## dissociation of adsorbed MoF6 into adsorbed MoF5 and F on CO-precovered Mo(321) (7.2 CO per nm²), 1.11 nm² surface supercell
rev-vdW-DF2 results
remark: this method missed its lab check on clean surfaces' barriers; the layer rearranges into a higher form than its reference, and a lower one may exist; an adsorbed state may be short-lived
activation energy from the adsorbed reactant: 0.15 eV

## reaction Zr(N(CH3)2)2(Cp)* → Zr(N(CH3)2)(Cp)* + N(CH3)2* on Al-terminated D023-ZrAl3(110)
RPBE//rev-vdW-DF2 results
activation energy from the adsorbed reactant: 0.66 eV

## the reaction SiH2I2* → SiH2I* + I* on Si-terminated Mo3Si(110) precovered with 3.7 N(CH3)2 per nm², 1.35 nm² cell
optB88-vdW//rev-vdW-DF2 results
remark: the same calculation in rev-vdW-DF2 missed its lab check on clean surfaces' barriers; the layer rearranges into a higher form than its reference, and a lower one may exist; the search may have missed a lower arrangement of the layer
activation energy from the adsorbed reactant: 0.11 eV
ETS − E(separately adsorbed products): 0.82 eV
transition-state energy relative to that on the clean surface, both referenced to the gas phase: 0.41 eV

## O abstraction from N2O* to give N2* and O* on Ru(0001) bearing 1.3 PhEt per nm², 1.59 nm² cell, PhEt: ethylbenzene
r2SCAN+rVV10//rev-vdW-DF2 results
remark: the same calculation in rev-vdW-DF2 missed its lab check on clean surfaces' barriers
activation energy from the adsorbed reactant: 0.18 eV
ETS − E(separately adsorbed products): 2.96 eV
energy of the activated complex relative to the reactant in the gas phase: -1.48 eV

## reaction Al(iPr-amd)(CH3)2* → Al(iPr-amd)(CH3)* + CH3* on Al-terminated NiAl(100), iPr-amd: N,N'-diisopropylacetamidinate
RPBE//rev-vdW-DF2 results
remark: the reactant is unbound in this method, so this means little
activation energy from the adsorbed reactant: 0.42 eV

## the reaction Rh(acac)3* → Rh(CH3C(O)CC(CH3)O)(acac)2* + H* on Al/Rh-terminated RhAl(110), acac: acetylacetonate
r2SCAN+rVV10//rev-vdW-DF2 results
remark: the same calculation in rev-vdW-DF2 missed its lab check; the barrier may be far too high, as the path may not begin at the reactant's lowest pose
activation energy from the adsorbed reactant: 1.32 eV
energy of the activated complex relative to the reactant in the gas phase: -0.73 eV

## SiH3N(CH3)2(ads) → SiH2N(CH3)2(ads) + H(ads) on Si-terminated IrSi(011), axes b < a < c, at an Cl precoverage of 7.6 nm⁻², 1.57 nm² surface supercell
RPBE//rev-vdW-DF2 results
remark: it may split as it lands; the layer rearranges into a higher form than its reference, and a lower one may exist; the reactant is unbound in this method, so this means little
activation energy from the adsorbed reactant: 2.03 eV

## reaction Hf(MeCp)2(NH3)* → Hf(MeCp)2(NH2)* + H* on Hf/N-terminated HfN(100)
RPBE//rev-vdW-DF2 results
activation energy from the adsorbed reactant: 0.43 eV